Relaxed structures from a DFT study of interstitial N at the threading screw (c-type) dislocation in AlN (P63mc)

They can include metastable forms and reference structures, such as a clean host or a free molecule. Learned potentials proposed many of the starting structures, and made any amorphous part.

The defect in the dipole's cell (Al336N337, charge +3, net moment 2 μB), relaxed in r2SCAN:
673
Lattice="17.0646 -18.8737 2.4891 20.2065 18.8737 -2.4891 0 0 9.9566" pbc="T T T"
N 26.633 11.669 -1.414
N 17.363 11.692 -1.303
N 15.805 14.374 -1.255
N 20.454 11.694 -1.188
N 23.548 11.689 -1.227
N 18.895 14.412 -1.06
Al 14.228 9.896 -1.011
N 22 14.402 -1.023
Al 26.662 9.871 -0.876
Al 15.801 7.226 -0.825
Al 25.105 7.191 -0.765
Al 17.349 9.89 -0.754
Al 15.783 12.558 -0.79
N 20.439 17.106 -0.754
Al 18.898 7.19 -0.653
Al 23.556 9.884 -0.691
Al 25.111 12.57 -0.662
Al 17.342 4.503 -0.573
Al 22.004 7.186 -0.632
Al 20.451 9.885 -0.647
Al 18.897 12.584 -0.595
Al 22.005 12.58 -0.556
Al 20.446 4.495 -0.485
Al 23.554 4.489 -0.545
Al 17.333 15.267 -0.443
Al 20.45 15.272 -0.352
N 34.322 1.797 -0.209
N 4.907 4.504 -0.087
Al 14.09 -0.895 0.148
Al 1.787 0.883 0.121
Al 4.879 0.884 0.126
N 7.984 4.607 0.129
Al 26.497 -0.96 0.248
Al 35.941 0.877 0.174
N 30.997 1.708 0.166
N 9.302 2.08 0.161
N 32.813 4.481 0.219
Al 7.917 0.94 0.309
Al 32.768 0.854 0.298
N 9.595 7.216 0.41
Al 15.753 -3.576 0.473
Al 25.043 -3.62 0.505
Al 29.509 -1.54 0.502
Al 11.014 1.445 0.55
Al 6.446 3.6 0.507
N 11.034 -4.51 0.595
N 11.133 4.512 0.607
N 11.156 9.912 0.552
N 29.737 -4.486 0.711
N 29.729 4.545 0.656
Al 12.637 -3.54 0.799
Al 7.982 6.346 0.822
N 12.706 7.213 0.763
Al 26.582 -6.367 0.893
Al 28.015 -3.801 0.946
Al 31.305 3.587 0.935
Al 9.447 3.748 0.929
N 28.181 7.197 0.866
N 14.255 9.919 0.891
N 12.814 1.947 0.954
N 26.629 9.878 1.024
N 7.956 -4.519 1.079
N 31.338 -1.857 1.145
N 26.57 4.543 1.068
N 14.274 4.551 1.085
N 15.815 7.217 1.075
N 25.069 7.203 1.133
N 17.359 9.909 1.144
N 15.803 12.623 1.104
Al 11.129 -6.299 1.177
Al 11.115 6.314 1.173
N 18.9 7.185 1.247
N 23.536 9.9 1.21
N 25.089 12.595 1.24
Al 9.571 -8.998 1.316
Al 29.726 -6.293 1.295
N 9.452 -1.844 1.306
N 28.115 1.875 1.295
N 17.343 4.474 1.328
Al 29.791 6.335 1.277
N 21.99 7.185 1.269
Al 12.672 9.006 1.324
N 20.449 9.897 1.253
N 18.906 12.612 1.303
N 21.997 12.604 1.344
N 4.892 -4.481 1.367
N 20.441 4.472 1.417
N 23.532 4.48 1.356
N 17.356 15.317 1.446
N 15.748 1.747 1.549
Al 12.691 3.662 1.507
Al 28.192 3.792 1.456
Al 28.219 8.993 1.461
Al 14.221 11.702 1.497
N 20.452 15.306 1.546
Al 8.002 -6.331 1.565
Al 9.538 -3.708 1.577
N 6.421 -1.78 1.571
Al 29.761 0.978 1.591
N 18.876 1.768 1.645
N 25.041 1.787 1.554
Al 14.234 6.345 1.567
Al 26.64 6.337 1.627
Al 15.786 9.012 1.627
Al 31.288 -3.625 1.677
N 3.344 -1.771 1.701
N 34.36 -1.75 1.716
N 21.981 1.769 1.655
Al 25.096 8.993 1.715
Al 26.649 11.65 1.673
Al 17.333 6.297 1.804
Al 23.545 6.3 1.844
Al 18.892 8.989 1.803
Al 21.997 8.989 1.833
Al 17.341 11.691 1.771
Al 15.771 14.394 1.795
Al 6.453 -3.621 1.943
Al 15.769 3.605 1.893
Al 25.092 3.633 1.932
Al 20.441 6.292 1.901
Al 20.448 11.684 1.888
Al 23.551 11.683 1.853
Al 10.81 -0.863 1.975
N 17.302 -0.93 1.957
N 20.418 -0.924 1.957
N 23.515 -0.924 1.995
N 1.786 0.922 2.022
N 4.894 0.926 2.031
Al 18.895 14.378 2.021
Al 3.351 -3.604 2.103
N 14.1 -0.988 2.066
N 26.535 -0.925 2.119
N 29.424 -0.757 2.072
Al 14.112 0.945 2.133
N 35.934 0.926 2.07
Al 18.882 3.6 2.055
Al 21.988 3.602 2.067
Al 22.005 14.376 2.055
N 18.867 -3.614 2.24
N 7.944 0.918 2.174
Al 26.499 0.879 2.174
N 32.752 0.961 2.211
N 21.98 -3.613 2.261
Al 7.899 -0.912 2.265
N 10.898 0.857 2.254
Al 17.311 0.91 2.303
Al 20.424 0.909 2.345
Al 23.512 0.917 2.34
Al 20.454 17.069 2.315
N 15.728 -14.389 2.448
N 18.856 -14.384 2.352
N 20.426 -6.3 2.429
N 15.751 -3.622 2.368
N 25.088 -3.617 2.411
Al 1.795 -0.911 2.41
Al 4.888 -0.914 2.37
Al 32.747 -0.945 2.366
Al 35.949 -0.913 2.424
N 6.477 3.611 2.413
N 17.307 -11.698 2.523
N 20.421 -11.686 2.494
N 18.869 -8.997 2.518
N 17.315 -6.306 2.479
N 23.541 -6.304 2.529
N 23.524 -11.651 2.617
N 15.763 -9.013 2.628
N 21.979 -8.984 2.553
Al 18.866 -1.784 2.64
N 14.193 -11.692 2.697
N 25.099 -8.988 2.739
N 14.213 -6.351 2.677
N 12.652 -3.722 2.684
Al 15.763 -1.77 2.696
Al 21.961 -1.785 2.659
Al 3.346 1.78 2.704
N 8.039 6.301 2.724
N 26.65 -6.298 2.794
N 28.169 -3.605 2.806
Al 25.027 -1.793 2.772
Al 6.436 1.781 2.804
Al 34.402 1.758 2.829
N 9.575 3.609 2.811
N 31.342 3.718 2.819
Al 17.31 -15.3 2.902
Al 20.413 -15.296 2.879
N 12.646 -8.995 2.882
Al 17.328 -4.486 2.949
Al 20.421 -4.484 2.897
Al 28.129 -1.745 2.916
Al 18.872 -12.602 3.046
N 11.087 -11.672 2.993
Al 23.517 -4.49 2.984
Al 4.908 4.481 2.988
Al 14.204 -15.305 3.073
Al 15.771 -12.603 3.147
Al 21.967 -12.588 3.094
Al 17.331 -9.906 3.145
Al 20.423 -9.893 3.11
Al 18.877 -7.191 3.062
Al 21.969 -7.184 3.092
N 11.088 -6.308 3.078
Al 9.583 1.744 3.078
N 11.163 6.274 3.073
Al 23.513 -9.873 3.228
N 9.535 -8.99 3.216
Al 15.793 -7.216 3.185
N 29.778 -6.23 3.197
Al 14.256 -4.557 3.16
Al 12.822 -1.993 3.22
Al 7.991 4.492 3.248
N 29.763 6.337 3.171
N 12.71 8.985 3.224
Al 14.231 -9.898 3.325
Al 25.067 -7.192 3.277
Al 26.599 -4.493 3.274
N 28.143 3.874 3.339
Al 32.928 4.552 3.29
Al 12.672 -12.587 3.389
N 9.442 -3.757 3.437
N 29.773 1.421 3.363
Al 31.499 1.983 3.354
N 12.712 3.534 3.423
N 28.196 8.998 3.36
N 14.266 11.694 3.394
Al 26.633 -9.869 3.48
Al 12.688 -7.207 3.471
N 7.955 -6.335 3.465
Al 28.157 2.105 3.452
N 14.258 6.29 3.462
N 26.616 6.337 3.528
Al 9.57 7.191 3.481
N 15.81 8.99 3.526
Al 11.13 -9.884 3.622
Al 28.187 -7.169 3.593
N 31.319 -3.434 3.592
N 11.04 -1.433 3.643
N 25.085 8.998 3.615
Al 11.125 9.897 3.629
N 26.645 11.684 3.573
Al 11.137 -4.529 3.675
Al 11.102 4.491 3.682
Al 29.818 4.563 3.735
N 17.354 6.272 3.705
N 23.542 6.276 3.745
N 18.91 8.976 3.703
N 22.001 8.982 3.735
N 17.376 11.68 3.666
N 15.858 14.372 3.685
Al 9.57 -7.209 3.84
Al 29.725 -4.444 3.783
N 6.432 -3.585 3.849
N 15.804 3.564 3.789
N 25.11 3.595 3.834
N 20.452 6.27 3.801
Al 12.668 7.199 3.85
N 20.46 11.691 3.789
N 23.553 11.7 3.754
Al 28.225 7.215 3.937
N 18.923 14.398 3.922
N 3.342 -3.572 4.002
N 18.903 3.572 3.954
N 22.006 3.57 3.967
Al 14.227 9.891 3.969
N 22.017 14.404 3.956
N 7.959 -0.909 4.132
N 14.193 0.847 4.064
N 26.784 1.027 4.078
Al 14.235 4.518 4.136
Al 26.665 9.883 4.106
Al 7.966 -4.603 4.194
Al 9.382 -2.05 4.168
N 17.344 0.874 4.199
N 20.464 0.882 4.245
N 23.605 0.895 4.238
Al 26.649 4.589 4.207
Al 15.787 7.202 4.152
Al 25.094 7.218 4.22
Al 17.348 9.879 4.221
Al 15.807 12.556 4.17
N 20.487 17.107 4.217
N 1.799 -0.879 4.308
N 4.901 -0.883 4.27
N 32.796 -0.854 4.282
N 35.959 -0.87 4.313
Al 12.691 1.878 4.326
Al 18.893 7.186 4.324
Al 21.999 7.19 4.348
Al 20.451 9.883 4.331
Al 23.553 9.895 4.291
Al 25.119 12.583 4.316
Al 4.9 -4.507 4.445
Al 17.332 4.497 4.405
Al 23.559 4.503 4.434
Al 18.906 12.574 4.384
Al 22.01 12.583 4.423
N 18.916 -1.812 4.54
Al 20.448 4.494 4.494
Al 17.373 15.265 4.519
N 15.85 -1.826 4.591
N 22.031 -1.804 4.56
N 3.379 1.802 4.605
Al 15.763 1.807 4.581
Al 25.176 1.844 4.644
Al 20.47 15.273 4.622
Al 6.448 -1.824 4.691
N 25.183 -1.779 4.67
Al 31.275 -1.815 4.722
Al 34.397 -1.803 4.737
N 6.548 1.795 4.707
Al 18.891 1.808 4.717
Al 22.02 1.809 4.734
N 34.387 1.799 4.742
N 17.307 -15.27 4.802
N 20.424 -15.267 4.78
N 17.34 -4.513 4.848
N 20.451 -4.5 4.798
Al 3.354 -1.809 4.781
N 28.34 -1.729 4.822
N 18.875 -12.586 4.946
N 23.579 -4.493 4.888
N 4.941 4.485 4.891
N 14.195 -15.271 4.97
N 15.759 -12.585 5.048
N 21.989 -12.578 4.996
N 17.327 -9.905 5.046
N 20.436 -9.89 5.011
N 18.885 -7.201 4.963
N 22 -7.191 4.993
N 13.031 -2.121 5.031
Al 17.377 -0.88 5.042
Al 20.46 -0.883 5.037
N 23.55 -9.883 5.128
N 15.79 -7.236 5.085
N 14.28 -4.628 5.059
Al 23.572 -0.87 5.072
Al 1.813 0.883 5.1
Al 4.941 0.878 5.106
Al 29.755 0.96 5.112
N 9.859 1.733 5.066
N 8.073 4.486 5.137
Al 17.305 -17.096 5.214
N 14.212 -9.883 5.226
N 25.117 -7.193 5.173
N 26.707 -4.482 5.164
Al 14.365 -0.927 5.191
Al 26.72 -0.833 5.162
Al 8.138 0.895 5.222
Al 35.975 0.878 5.154
N 31.401 1.872 5.229
N 32.85 4.526 5.194
N 12.664 -12.539 5.285
Al 18.895 -3.582 5.319
Al 21.996 -3.58 5.338
N 29.594 -0.957 5.257
Al 18.873 -14.399 5.43
N 26.673 -9.884 5.379
N 12.654 -7.205 5.374
Al 15.806 -3.598 5.431
Al 11.384 -1.447 5.411
Al 32.912 0.865 5.371
N 9.609 7.191 5.378
Al 15.776 -14.4 5.525
N 11.099 -9.876 5.521
N 28.244 -7.178 5.49
Al 20.435 -6.283 5.508
Al 25.101 -3.576 5.504
Al 6.481 3.574 5.504
N 11.153 9.882 5.527
Al 17.333 -11.702 5.601
Al 20.427 -11.693 5.572
Al 18.883 -8.992 5.595
Al 21.978 -8.984 5.633
Al 17.342 -6.292 5.555
Al 23.535 -6.283 5.61
N 11.125 -4.492 5.573
N 11.198 4.51 5.573
N 29.739 4.471 5.638
Al 23.521 -11.684 5.701
Al 15.799 -9.007 5.711
N 9.545 -7.188 5.74
N 29.847 -4.444 5.684
N 12.711 7.199 5.748
Al 14.246 -11.673 5.777
Al 25.081 -8.989 5.815
Al 14.276 -6.353 5.776
Al 9.606 3.553 5.827
Al 8.021 6.284 5.791
N 28.196 7.187 5.836
Al 26.639 -6.292 5.862
Al 12.835 -3.762 5.854
Al 28.208 -3.564 5.87
N 14.262 9.89 5.868
Al 12.688 -8.99 5.963
Al 31.37 3.616 5.95
N 14.293 4.515 6.021
N 15.822 7.201 6.048
N 26.646 9.889 6.004
Al 11.146 -11.657 6.085
Al 11.143 -6.3 6.142
N 8 -4.511 6.094
N 9.524 -1.868 6.054
N 26.696 4.433 6.107
N 25.104 7.171 6.118
N 17.374 9.88 6.12
N 15.845 12.546 6.07
N 12.75 1.825 6.189
Al 11.119 6.298 6.161
Al 29.783 6.285 6.237
N 18.913 7.175 6.226
N 20.46 9.887 6.232
N 23.552 9.89 6.19
N 25.103 12.603 6.214
Al 9.579 -8.984 6.292
Al 29.743 -6.268 6.273
N 4.914 -4.464 6.347
N 23.583 4.444 6.336
N 17.358 4.475 6.307
N 22.011 7.171 6.25
Al 12.675 8.991 6.303
N 18.917 12.596 6.285
N 22.008 12.6 6.322
N 28.469 1.603 6.428
N 20.465 4.463 6.395
Al 28.229 8.984 6.437
N 17.367 15.296 6.427
Al 9.594 -3.654 6.533
N 15.81 1.77 6.482
Al 12.706 3.69 6.501
Al 14.244 6.321 6.531
Al 14.235 11.669 6.464
N 20.464 15.302 6.521
Al 8.022 -6.325 6.557
N 31.604 -1.801 6.623
N 34.515 -1.763 6.637
N 6.516 -1.742 6.591
N 25.221 1.694 6.556
N 18.906 1.765 6.619
N 22.037 1.755 6.635
Al 28.286 3.548 6.565
Al 26.685 6.284 6.601
Al 15.792 8.994 6.603
Al 26.67 11.672 6.647
Al 31.378 -3.671 6.719
N 3.381 -1.765 6.682
Al 25.117 8.98 6.69
Al 11.247 0.971 6.774
Al 17.343 6.295 6.784
Al 23.569 6.276 6.822
Al 18.905 8.976 6.782
Al 22.011 8.979 6.811
Al 17.364 11.652 6.752
Al 23.566 11.679 6.829
Al 15.841 14.274 6.803
Al 6.483 -3.601 6.925
N 17.337 -0.93 6.947
N 20.453 -0.928 6.936
Al 15.788 3.61 6.875
Al 25.146 3.564 6.912
Al 20.455 6.284 6.88
Al 20.46 11.676 6.867
N 23.583 -0.945 6.965
N 1.804 0.925 7.001
N 4.939 0.931 7.001
Al 18.898 3.598 7.031
Al 22.015 3.59 7.047
Al 18.913 14.367 6.995
Al 22.016 14.373 7.032
N 17.307 -17.069 7.116
Al 3.369 -3.599 7.083
N 26.787 -1.047 7.087
N 14.264 -0.935 7.056
N 11.345 -0.818 7.079
Al 30.135 -0.736 7.07
N 35.939 0.93 7.062
N 8.135 0.983 7.131
N 18.88 -3.614 7.22
N 21.997 -3.619 7.236
Al 8.114 -0.917 7.224
Al 14.307 0.9 7.154
N 18.872 -14.385 7.331
N 15.762 -3.614 7.337
Al 4.938 -0.908 7.346
Al 26.746 0.817 7.278
Al 17.346 0.913 7.288
Al 20.455 0.906 7.322
Al 23.583 0.893 7.31
N 32.809 0.927 7.272
Al 20.476 17.061 7.304
N 15.746 -14.382 7.427
N 20.431 -6.304 7.407
N 25.111 -3.643 7.394
Al 1.83 -0.909 7.389
Al 33.069 -0.907 7.393
Al 36.027 -0.912 7.41
N 6.488 3.618 7.399
N 17.314 -11.693 7.503
N 20.433 -11.694 7.473
N 18.873 -8.998 7.496
N 21.987 -8.998 7.532
N 17.318 -6.303 7.456
N 23.545 -6.313 7.508
N 23.55 -11.693 7.597
N 15.762 -8.997 7.612
Al 18.886 -1.784 7.623
Al 21.991 -1.791 7.636
N 29.444 1.079 7.577
N 14.202 -11.675 7.679
N 25.1 -9.01 7.711
N 14.209 -6.304 7.678
N 26.652 -6.347 7.748
N 28.223 -3.708 7.747
N 12.666 -3.619 7.723
Al 15.786 -1.778 7.718
Al 25.096 -1.81 7.727
Al 3.364 1.782 7.677
Al 6.481 1.775 7.747
N 9.595 3.703 7.715
N 8.031 6.338 7.683
N 31.278 3.614 7.849
Al 17.324 -15.298 7.881
Al 20.433 -15.299 7.856
N 12.644 -8.982 7.864
Al 17.329 -4.484 7.923
Al 20.428 -4.487 7.875
Al 34.395 1.784 7.854
Al 14.223 -15.297 8.043
Al 18.878 -12.602 8.025
N 11.091 -11.677 7.985
Al 18.878 -7.191 8.041
N 11.085 -6.264 8.044
Al 23.522 -4.498 7.968
Al 12.649 -1.761 7.986
Al 4.907 4.479 7.97
Al 15.776 -12.597 8.126
Al 21.979 -12.602 8.074
Al 17.33 -9.899 8.126
Al 20.425 -9.898 8.089
Al 21.972 -7.194 8.07
Al 31.164 1.805 8.144
N 11.158 6.309 8.062
N 29.734 6.279 8.136
Al 23.521 -9.9 8.202
N 9.54 -8.975 8.194
Al 15.788 -7.196 8.172
Al 25.065 -7.216 8.246
N 29.773 -6.306 8.173
Al 26.607 -4.557 8.217
Al 14.253 -4.492 8.185
Al 7.993 4.547 8.184
N 12.711 8.994 8.203
Al 14.231 -9.886 8.308
Al 28.089 -1.978 8.265
Al 9.457 1.983 8.308
Al 32.884 4.485 8.282
N 28.192 8.974 8.338
Al 12.687 -12.576 8.378
Al 12.68 -7.188 8.447
N 9.544 -3.512 8.436
N 12.799 3.747 8.36
N 14.289 6.335 8.43
N 14.256 11.694 8.366
Al 26.63 -9.893 8.455
N 7.993 -6.277 8.451
N 28.179 3.535 8.489
N 26.64 6.271 8.493
Al 9.561 7.203 8.464
N 15.817 9.006 8.503
Al 11.127 -9.885 8.603
Al 28.177 -7.208 8.573
N 31.406 -3.77 8.569
N 11.213 1.344 8.593
N 25.091 8.974 8.588
Al 11.119 9.885 8.609
Al 11.156 -4.489 8.664
N 29.849 -1.303 8.718
Al 11.124 4.527 8.66
Al 29.779 4.518 8.732
N 17.36 6.281 8.686
N 23.548 6.259 8.72
N 18.91 8.981 8.684
N 22.001 8.977 8.712
Al 9.583 -7.194 8.829
Al 29.735 -4.55 8.773
N 6.45 -3.562 8.817
N 25.087 3.533 8.8
N 15.812 3.578 8.781
N 20.455 6.27 8.779
Al 12.679 7.211 8.818
N 18.904 3.571 8.93
N 21.998 3.563 8.944
Al 28.219 7.19 8.92
N 3.354 -3.572 8.981
N 14.311 0.867 9.007
N 8.07 -0.856 9.129
Al 12.887 2.027 9.079
Al 26.638 4.51 9.148
Al 14.276 4.593 9.141
Al 8.02 -4.517 9.151
Al 31.52 -2.02 9.177
N 4.918 -0.874 9.239
N 32.96 -0.886 9.248
N 26.681 0.801 9.162
N 17.348 0.88 9.187
N 20.445 0.876 9.22
N 23.551 0.863 9.204
N 1.81 -0.88 9.288
N 35.986 -0.884 9.311
Al 28.257 1.811 9.282
Al 4.919 -4.501 9.423
Al 9.55 -1.901 9.421
N 18.847 -1.811 9.523
N 21.957 -1.82 9.533
Al 6.488 -1.808 9.628
N 15.69 -1.805 9.62
N 25.014 -1.849 9.614
N 3.336 1.808 9.576
N 6.424 1.822 9.642
Al 15.786 1.81 9.604
Al 25.11 1.797 9.616
Al 18.888 1.808 9.7
Al 21.995 1.803 9.708
N 17.307 -15.267 9.78
N 20.429 -15.266 9.755
N 17.289 -4.498 9.827
N 20.413 -4.504 9.776
Al 3.37 -1.809 9.756
Al 34.456 -1.832 9.779
N 14.185 -15.27 9.943
N 18.869 -12.583 9.924
N 18.862 -7.196 9.942
N 23.519 -4.523 9.866
N 12.403 -1.776 9.899
N 15.752 -12.585 10.026
N 21.983 -12.581 9.973
N 17.311 -9.895 10.025
N 20.423 -9.891 9.989
N 21.974 -7.199 9.969
Al 17.29 -0.879 10.018
Al 20.404 -0.887 10.013
Al 23.482 -0.89 10.046
N 23.53 -9.889 10.1
N 15.749 -7.199 10.068
N 25.074 -7.241 10.146
N 26.573 -4.645 10.109
N 14.16 -4.497 10.071
N 27.842 -2.154 10.07
Al 17.312 -17.091 10.194
N 14.196 -9.891 10.207
N 12.642 -12.587 10.277
N 12.628 -7.199 10.344
Al 18.859 -3.581 10.296
Al 21.957 -3.589 10.316
Al 18.872 -14.398 10.407
N 26.662 -9.884 10.357
Al 15.767 -14.398 10.503
Al 20.42 -11.694 10.55
N 11.088 -9.894 10.5
N 28.217 -7.202 10.478
Al 17.319 -6.282 10.536
Al 20.415 -6.284 10.485
Al 17.324 -11.697 10.579
Al 18.871 -8.989 10.574
Al 21.964 -8.987 10.609
Al 23.51 -6.301 10.584
Al 23.51 -11.677 10.673
Al 15.777 -8.993 10.688
N 9.534 -7.202 10.726
Al 14.22 -6.291 10.744
Al 14.227 -11.69 10.756
Al 25.06 -9.01 10.794
Al 12.676 -8.99 10.939
Al 11.124 -11.685 11.051
N 17.278 -17.07 12.094
